DFT results

Within PET-OMat-S (machine-learned potential), ordered NbSe0.5S0.5 (Pmm2) (superlattice with 3/3 periodicity) is found to have a formation energy of -0.71 eV per atom. ordered NiZn0.5Hg0.5Ga (Pmmm) (superlattice with 1/1 periodicity) was studied in WC, where its formation energy equals -0.19 eV per atom. Within DFT (LDA), BaNiSn (C2/m) (remark: doubtful: it includes the strain energy of another functional's geometry) is found to have a formation energy of -0.44 eV per atom. Within DFT-PBEsol, V2CGe (P6_3/mmc) is found to have a formation energy of -0.59 eV per atom.